Ti2BeB3 (Imma), spin-orbit: if heavy
functional: r²SCAN
ρ(300 K) for 8 nm × 8 nm wire (r2SCAN, SOC-corrected where applicable): 25.5 μΩ·cm

Mn2Fe3Ga3 (Cmmm)
functional: GGA-PBEsol
smallest principal value of the phonon-limited resistivity tensor at 300 K: 36.58 μΩ·cm
average phonon-limited current spin polarization: 42 %
magnitude of the average transport spin polarization (electron–phonon scattering only): 42 %
max. current spin polarization P_max over all directions (e–ph scattering only): 57 %

disilicon carbide (Si2C) (Pna21)
functional: r²SCAN
calculated E_g: 0.0 eV

ScPt2Ge (Cmcm)
functional: GGA-PBEsol
calculated E_g: 0.0 eV